Computed values

| formula | space group | functional | absorption of a small sphere in water (400 to 700 nm) [μm²/μm³] | absorption of a small sphere in water (700 to 1350 nm) [μm²/μm³] |
|---|---|---|---|---|
| Zr2Te3 | #148 | r2SCAN+rVV10 | 15 | 8.3 |
| arsenic | #221 | r2SCAN | 1.9 | 0.75 |
| Sc6MnSb2 | #189 | r2SCAN | 17 | 5.8 |
| HfTi5Mn4 | P4/mmm | r2SCAN | 12 | 5.8 |
| CrNi5Pd2 | #139 | r2SCAN | 13 | 2.8 |
| ScRu | Imma | r2SCAN | 11 | 3.8 |
| V4W2Al3C3 | C2/c | r2SCAN | 12 | 6.3 |
| SrZnSn2 | P21/m | r2SCAN | 13 | 6.2 |
| La3Rh8Bi | #160 | r2SCAN | 13 | 3.3 |
| ErCuSb2 | #129 | r2SCAN | 13 | 6.0 |
| FeCoGe4 | #140 | r2SCAN | 9.4 | 2.9 |
| Ta3Nb7 | C2/m | r2SCAN | 14 | 4.5 |